Computed values

CuGa2Te4 in I-42m, (101) surface, 5.2 Å film by HISS -> average DOS within approximately ±0.2 eV of the Fermi level 0.903 states/eV per atom
FeCo$_4$Ni$_3$B$_4$ in Amm2, substitutional Cu impurity at the Ni site (CuNi) (next to 4 B, 6 Co, 1 Fe and 4 Ni), 1-in-9 replacement by HSE06 (remark: doubtful: the cells may be in different spin or electronic states, so their differences needn't come from the stated change) -> average DOS within approximately ±0.4 eV of the Fermi level 0.199 states/eV per atom, spin polarization ratio near the Fermi energy -11.33 %, net μ$_{spin}$ per cell 27.67 Bohr magnetons